Calculated properties

crystal; symmetry; case; theory; remark; result
TiSnPtSe6; P3m1; +1.2% biaxial strain in the (0001) plane; PBEsol+DMFT; -; "maximum long-time d-shell magnetic moment in the paramagnetic phase 0.084 μB; maximum instantaneous local moment of a d shell 1.448 μB; mass enhancement m*/m 1.075"
SrRh2B2N; I4/mmm; under 5 GPa pressure; HSE06 hybrid DFT; without LO-TO splitting; highest-frequency Γ mode without LO–TO splitting 1220 cm⁻¹